First-principles data

When an O atom (in C4H13N2OSn; bonded to H and Sn; accepting an H bond from O, donating an H bond to O) of the adsorbed product of the step O-Sn(NMe2)3* + H2O → O-Sn(NMe2)2(OH)* + HNMe2 (earlier: Sn(NMe2)4 binds at O-H and loses NMe2 as HNMe2) on α-cristobalite SiO2(101) with 4.9 single silanols per nm² (coverage 0.61 per nm²) is calculated with r²SCAN on r²SCAN+rVV10 geometries (remark: the product may have lower forms), the Bader charge of O (ground state) is -1.25 e, the Bader charge of O (with the core hole, counting its charge) is -0.80 e and the adsorbate's gain of Bader electrons with the core hole (which overstates the charge transfer) is 0.15.